DFT-PBEsol predicts that Ti2NbAl9 [C2/m] (remark: doubtful: it includes the strain energy of another functional's geometry) has an energy of formation of -0.41 eV per atom.

PET-MAD-S 1.6 (machine-learned potential) gives Ga2AlAs3 [Imm2] an energy of formation of -0.50 eV per atom.

PBE+D3(BJ) gives TlGaAlSb3 [Imm2] (remark: doubtful: it includes the strain energy of another functional's geometry) an energy of formation of 0.02 eV per atom.

SevenNet-0 (machine-learned potential) predicts that WNbCrN3 [Imm2] has an energy of formation of -0.47 eV per atom.

DFT-r2SCAN gives LuI2 [Fm-3m] an energy of formation of -1.06 eV per atom.

DFT-PBEsol predicts that Ga3PAs2 [Imm2] (remark: doubtful: it includes the strain energy of another functional's geometry) has an energy of formation of -0.34 eV per atom.

SevenNet-l3i5 (machine-learned potential) predicts that Sr3PbTi2O9 [P4/mmm] has an energy of formation of -2.60 eV per atom.

DFT (LDA) gives AgCuCoSn [F-43m] (remark: doubtful) an energy of formation of 0.16 eV per atom.

SCAN gives CaAl2ZrO6 [R32] an energy of formation of -3.46 eV per atom.

DFT-PBE gives Ta6Cr3Fe3C2 [Imm2] an energy of formation of -0.32 eV per atom.

DFT-PBE gives SnGe5N8 [R-3m] an energy of formation of 0.15 eV per atom.

LAK predicts that MgAg3 [Cmmm] (remark: doubtful: it includes the strain energy of another functional's geometry) has an energy of formation of 0.00 eV per atom.

DFT (LDA) predicts that MoN [P-62m] (remark: doubtful: it includes the strain energy of another functional's geometry) has an energy of formation of -0.79 eV per atom. In experiments on MoN (phase not stated), the formation enthalpy is -70 kJ/mol.

r2SCAN+rVV10 predicts that NbW3 [Ama2] has an energy of formation of 0.09 eV per atom.

SevenNet-l3i5 (machine-learned potential) predicts that Li2BC2 [I4/mmm] has an energy of formation of 0.62 eV per atom.

MACE-MPA-0 (machine-learned potential) gives InAlO3 [C2/m] an energy of formation of -2.32 eV per atom.